{"formula": "RbAlGe2O6", "sg": "No. 5", "xc": "r²SCAN+rVV10", "formation enthalpy [eV atom⁻¹]": -2.24}
{"formula": "LuSCl", "sg": "No. 59", "xc": "r²SCAN", "formation enthalpy [eV atom⁻¹]": -2.44}
{"formula": "CsLaHf2S6", "sg": "No. 162", "xc": "HSE06", "calculated band gap Eg [eV]": 2.95}
{"formula": "Na4HgSb2", "sg": "No. 166", "xc": "a fit to the RPA's screening (on r²SCAN's bands)", "inverse range of the dielectric screening [Å⁻¹]": 0.98}
{"formula": "ordered TiSe0.6S1.4", "sg": "No. 8", "xc": "r²SCAN+rVV10", "formation enthalpy [eV atom⁻¹]": -1.45}
{"formula": "Ruddlesden-Popper Eu2TiO4", "xc": "the free ion's multiplets", "effective magnetic moment of the free f ion at 300 K [Bohr magnetons]": 7.9}
{"formula": "CaMn2Ge2", "sg": "No. 139", "xc": "r²SCAN", "energy release (−ΔE) on reactive uptake of N2 [eV per molecule]": 1.59, "first-step gravimetric N2 capacity [%]": 9.5}
{"formula": "FrTlI2Br2", "sg": "No. 15", "xc": "r²SCAN+rVV10", "D_calc [g/cm^3]": 5.08, "ΔE vs. competing phases [meV atom⁻¹]": 68}
{"formula": "NaPd3H6", "sg": "No. 65", "xc": "r²SCAN", "total magnetic moment per atom [μB per atom]": 0.00}
{"formula": "MnO", "sg": "Cmc21", "case": "transition: Néel", "xc": "PBE force theorem, mean field", "mean-field T_N from force-theorem exchange parameters [K]": 883}
{"formula": "ZnBe2N2", "sg": "No. 62", "xc": "r²SCAN", "calculated smallest valence-to-conduction band separation at the same k-point [eV]": 3.04}
{"formula": "corundum-type Lu2S3", "xc": "HSE06", "volume per atom [Å3/atom]": 23.9}
{"formula": "SrBePH", "sg": "No. 129", "xc": "r²SCAN", "formation enthalpy [eV atom⁻¹]": -0.80}
{"formula": "NbCo2Be", "sg": "No. 225", "xc": "r²SCAN", "D_calc [g/cm^3]": 7.67, "E_coh per atom [eV atom⁻¹]": 5.10, "electronic density of states at the Fermi level N(EF) [per eV per atom]": 0.266}
{"formula": "spinel MnO2", "lab value": "MnO2 (phase not stated): cohesive energy = 1299.1 kJ/mol, or 4.4881 eV per atom (enthalpy of atomisation at 298 K); MnO2 (pyrolusite, P42/mnm): density = 5.026 g/cm³ (specific gravity)", "xc": "r²SCAN", "D_calc [g/cm^3]": 4.49, "ΔE vs. competing phases [meV atom⁻¹]": 84, "E_coh per atom [eV atom⁻¹]": 4.89}
{"formula": "RbVP2S7", "sg": "No. 5", "xc": "r²SCAN", "D_calc [g/cm^3]": 2.56, "ΔE vs. competing phases [meV atom⁻¹]": -31, "E_coh per atom [eV atom⁻¹]": 3.76}
{"formula": "KLiPtSe3", "sg": "No. 12", "xc": "vdW-DF-cx", "D_calc [g/cm^3]": 5.03, "ΔE vs. competing phases [meV atom⁻¹]": 94}
{"formula": "Y2Hf4O5N4", "sg": "No. 12", "xc": "r²SCAN+rVV10", "total magnetic moment per atom [μB per atom]": 0.00}
{"formula": "Sr3Fe2O5Cl2", "sg": "No. 139", "case": "double counting: following, kelvin: 600", "xc": "PBEsol+DMFT at 600 K", "magnetic-ion share of the DMFT DOS at the gap edge where that share is smaller (0 if gapless or if a wide band sets the gap) [%]": 54}
{"formula": "As2O3", "sg": "Fdd2", "lab value": "As2O3 (monoclinic, P21/c): band gap = 4.0 eV", "xc": "HSE06", "calculated smallest valence-to-conduction band separation at the same k-point [eV]": 4.68}
{"formula": "BaReO3Cl3", "sg": "No. 4", "xc": "r²SCAN+rVV10", "volume per atom [Å3/atom]": 22.1}
{"formula": "ScFeSi", "sg": "Pnma", "xc": "PBEsol", "total magnetic moment per atom [μB per atom]": 0.00}
{"formula": "V2F5", "sg": "P-1", "case": "element: V", "xc": "r²SCAN+U+V (U and V by linear response)", "maximum atomic moment m_max within r²SCAN+U+V [Bohr magnetons]": 2.24}
{"formula": "K2TlCl3", "sg": "No. 63", "xc": "r²SCAN+rVV10", "formation enthalpy [eV atom⁻¹]": -1.92}